Computed values

compound; space group; system; functional; remark; result
V3C2; Cmcm; (010) surface, 9.3 Å film; HSE; -; calculated E_gap 0.00 eV
Ta2WMo8 (100) surface; C2/m; 15.5 Å film; r²SCAN; -; calculated E_gap 0.00 eV
Ba3Pd2Cu2 (010) surface; C2/m; 6.6 Å film; HSE; -; electron work function 2.73 eV
NaCl-type indium(II) selenide; -; Gd atom occupying an In lattice site, 1 in 16; PBEsol+U; -; "density of states within about 0.4 eV of the Fermi energy 0.426 states/eV per atom; spin polarization near EF 0.73 %; total magnetic moment per cell 7.191 Bohr magnetons; largest atomic spin magnetic moment 6.898 Bohr magnetons"
ordered Ga0.75Al0.25P; I2_12_12_1; In atom occupying an Al lattice site, 1 in 4; PBEsol+D3; -; "calculated largest gap near EF 1.461 eV; calculated gap between the highest occupied and lowest unoccupied levels 1.461 eV"
Ba2Au4AgSi3; P-4m2; neutral Ba vacancy, 30-atom cell; r2SCAN+SOC; -; density of states within about 0.4 eV of the Fermi energy 0.412 states/eV per atom
ordered W0.5Mo0.5; -; (100) surface slab, about 8 Å thick, with Nb for the outermost Mo; HSE; -; electron work function 4.03 eV
stannite Ag2CdGeSe4; I-42m; -; HSE; -; formation energy per atom -0.41 eV atom⁻¹
NbAlC; P4/nmm; neutral Nb vacancy, 48-atom cell, from the pure elements; GGA-PBEsol; doubtful; defect formation enthalpy ΔHf 3.88 eV
GeSe2; I-42d; Sn substituting for Se, 1 in 32; HSE; -; "length of lattice vector a 5.990 angstrom; cell length c 9.609 angstrom; average distance from the dopant site to its 2 nearest neighbors 2.829 angstrom; per-atom volume change ΔV/V0 0.161 %"
MoReS3Se; P2/m; -; HSE06+D3(BJ); -; density of states within about 0.4 eV of the Fermi energy 0.333 states/eV per atom
NaBa2RuO6; Fm-3m; (110) surface, 5.8 Å film; GGA-PBEsol; -; "density of states within about 0.2 eV of the Fermi energy 0.346 states/eV per atom; spin polarization near EF 57.18 %; largest atomic spin magnetic moment 0.452 Bohr magnetons"
Sc5RhPd4; P4/mmm; -; HSE; doubtful: the k-mesh, or the interpolation on it, may be too coarse; density of states within about 0.2 eV of the Fermi energy 0.451 states/eV per atom
AlVO4 (aluminium orthovanadate); P2/c; Mg atom occupying an Al lattice site, 1 in 4; DFT-LDA; -; "total magnetic moment per cell 1 Bohr magnetons; largest atomic spin magnetic moment 0.457 Bohr magnetons"
Sc4Zr5 (110) surface; I4/mmm; 6.7 Å film; GGA-PBEsol; -; E_surf 1.26 J/m2
Pd4Si; -; (101) surface slab, about 9 Å thick, with Ag for the outermost Pd; GGA-PBEsol; -; density of states within about 0.2 eV of the Fermi energy 0.378 states/eV per atom
Ba2ZnNAs; P2_1/m; neutral As self-interstitial, 30-atom cell, from the pure elements; PET-OMat-S+D3(BJ) (machine-learned potential); -; defect formation enthalpy ΔHf 1.36 eV
Cd5B3O9F; Cm; neutral Cd vacancy (next to 6 O), 36-atom cell; GGA-PBEsol; -; "mean radial shift ⟨Δr⟩ of the defect's first neighbours (negative if inward) 0.237 angstrom; largest atomic shift in the host crystal 0.598 angstrom"
Nb2CuAl3 (10-10) surface; P6_3/mmc; 13.3 Å film; GGA-PBEsol; -; electron work function 4.25 eV
KIrF6 (potassium hexafluoroiridate(V)); R-3m; (11-20) surface, 15.2 Å film; r2SCAN+rVV10; -; largest atomic spin magnetic moment 1.054 Bohr magnetons
CuFeSe2 (copper iron diselenide); P-42m; Cd atom occupying a Cu lattice site (6-fold site), 1 in 8; HSE; doubtful: a hybrid seldom loses a moment, so this one has probably kept a false state from its start; "calculated largest gap near EF 1.162 eV; calculated gap between the highest occupied and lowest unoccupied levels 0.000 eV; total magnetic moment per cell 0.000 Bohr magnetons; largest atomic spin magnetic moment 3.633 Bohr magnetons"
U2Ni2Sn; P4/mbm; Co atom occupying a Ni lattice site, 25% Co; MS-B86bl; -; "density of states within about 0.4 eV of the Fermi energy 1.803 states/eV per atom; spin polarization near EF 22.78 %; total magnetic moment per cell 2.237 Bohr magnetons; largest atomic spin magnetic moment 0.610 Bohr magnetons"
InAlS3; Cmc2_1; nanosheet, 1 layer; HISS; -; calculated E_gap 3.82 eV
CoS2 (cobalt disulphide); Pa-3; (001) surface, 8.1 Å film; GGA-PBEsol; -; electron work function 4.88 eV